Simulation summary

crystal, symmetry, system, theory, remark, log₁₀[D(100 °C)/(m² s⁻¹)], log₁₀[D(400 °C)/(m² s⁻¹)], log₁₀[D(800 °C)/(m² s⁻¹)], activation energy for diffusion from the Arrhenius slope at 400 °C [eV], log10 of the diffusion pre-exponential factor D0 (m²/s) at 400 °C
hafnium, "P63/mmc, no. 194", "chlorine diffusing interstitially, fast-diffusion direction, parallel to the (001) plane", RPBE + harmonic transition-state theory on rescaled r2SCAN geometries and vibrations, not checked against measurements, -31.4, -20.0, -14.7, 1.90, -5.8
rhenium, "P63/mmc, no. 194", "oxygen diffusing interstitially, parallel to [001], where diffusion is fastest", r2SCAN+rVV10 + harmonic transition-state theory on rescaled r2SCAN geometries and vibrations, the same calculation in r2SCAN missed its lab check on diffusivities; reaching this path from the most stable site may cost more, -22.9, -15.5, -12.1, 1.22, -6.4
titanium carbide, "Fm-3m, no. 225", "argon diffusing interstitially, at the energy minimum Ar displaces one C atom and sits on its lattice site", RPBE + harmonic transition-state theory on rescaled r2SCAN geometries and vibrations, "not checked against measurements; the lowest interstitial has a host atom off its site, which may take a high barrier to reach; the small cell strains the saddle, raising its energy; a lower path may have been missed; most of the impurity would be trapped at vacancies, so a measured diffusivity would be lower", -70.0, -41.6, -28.5, 4.70, -6.4
osmium, "P63/mmc, no. 194", "fluorine diffusing interstitially, parallel to [001], where diffusion is fastest", r2SCAN + harmonic transition-state theory, "not checked against measurements; most of the impurity would be trapped at vacancies, so a measured diffusivity would be lower; reaching this path from the most stable site may cost more", -21.2, -14.5, -11.3, 1.12, -6.0